Computed values

formula & symmetry & method & energy of mixing from HfNiSi and HfNiPb in the F-43m structure [meV/atom] \\
\hline
Hf$_{2}$Ni$_{2}$PbSi & No. 115 & DFT-PBEsol & 46.96 \\